When the first transition state in the aqueous cleavage of the Si-O bond of Si(SiH3)3-OH (a cluster model of silicon) by F⁻ (3 further explicit waters, etchant at 1 mol/L, associative path; at this point: Si-F forms) is calculated with ωB97M-V/SMD//B3LYP-D4, the Wiberg bond order (WBO) of the silicon–oxygen bond to the leaving group is 0.69, the partial charge on the central Si from IAO population analysis is 0.64 e, the q_IAO(leaving O) is -0.87 e and the Wiberg bond index of the forming Si–F bond is 0.19.

When the third transition state in the aqueous cleavage of the Si-O bond of SiF3-OSiH3 (a cluster model of SiO2) by HF with HCl (3 further explicit waters, etchant at 1 mol/L, its parts already together, associative path; at this point: Si-O forms) is calculated with ωB97M-V/SMD//B3LYP-D4, the Wiberg bond order (WBO) of the silicon–oxygen bond to the leaving group is 0.43, the partial charge on the central Si from IAO population analysis is 2.08 e and the q_IAO(leaving O) is -0.83 e.

When the second transition state in the aqueous cleavage of the Si-O bond of Si(OSi(OH)3)2F-OSi(OH)3 (a cluster model of SiO2) by HF with H3O⁺ (3 further explicit waters, etchant at 1 mol/L, its parts already together, associative path; at this point: Si-O breaks and H transfer) is calculated with ωB97M-V/SMD//B3LYP-D4, the Wiberg bond order (WBO) of the silicon–oxygen bond to the leaving group is 0.44, the partial charge on the central Si from IAO population analysis is 1.99 e and the q_IAO(leaving O) is -0.94 e.

We ran ωB97M-V/SMD//B3LYP-D4 on the intermediate in the aqueous cleavage of the Si-O bond of Si(OH)3-OSiH3 (a cluster model of SiO2) by OH⁻ (1 further explicit water, etchant at 1 mol/L, associative path; at this point: adduct) and found that its Wiberg bond order (WBO) of the silicon–oxygen bond to the leaving group is 0.53, its partial charge on the central Si from IAO population analysis is 1.86 e and its q_IAO(leaving O) is -1.05 e.

When the first intermediate in the aqueous cleavage of the Si-O bond of Si(CH3)(OH)2-OH (a cluster model of a low-k organosilicate) by HF with H3O⁺ (3 further explicit waters, etchant at 1 mol/L, its parts already together, associative path; at this point: adduct) is calculated with ωB97M-V/SMD//B3LYP-D4, the Wiberg bond order (WBO) of the silicon–oxygen bond to the leaving group is 0.73, the partial charge on the central Si from IAO population analysis is 1.84 e, the q_IAO(leaving O) is -0.92 e and the Si-F Wiberg bond order (new bond) is 0.51.

We ran ωB97M-V/SMD//B3LYP-D4 on the intermediate in the aqueous cleavage of the Si-O bond of Si(OH)3-OSiH3 (a cluster model of SiO2) by HO2⁻ (keeping its O-O bond) (3 further explicit waters, etchant at 1 mol/L, associative path; at this point: adduct) and found that its Wiberg bond order (WBO) of the silicon–oxygen bond to the leaving group is 0.57, its partial charge on the central Si from IAO population analysis is 1.85 e and its q_IAO(leaving O) is -1.04 e.

We ran ωB97M-V/SMD//B3LYP-D4 on the first intermediate in the aqueous cleavage of the Si-O bond of SiF3-OSi(OH)3 (a cluster model of SiO2) by HF with H3PO4 (3 further explicit waters, etchant at 1 mol/L, its parts already together, associative path; at this point: adduct) and found that its Wiberg bond order (WBO) of the silicon–oxygen bond to the leaving group is 0.69, its partial charge on the central Si from IAO population analysis is 2.06 e and its q_IAO(leaving O) is -1.03 e.

When the third intermediate in the aqueous cleavage of the Si-O bond of SiF2-O in the ring SiF2O(SiH2O)3 (a cluster model of SiO2) by HF with H3O⁺ (3 further explicit waters, etchant at 1 mol/L, its parts already together, associative path; at this point: adduct) is calculated with ωB97M-V/SMD//B3LYP-D4, the Wiberg bond order (WBO) of the silicon–oxygen bond to the leaving group is 0.52, the partial charge on the central Si from IAO population analysis is 2.03 e and the q_IAO(leaving O) is -0.83 e.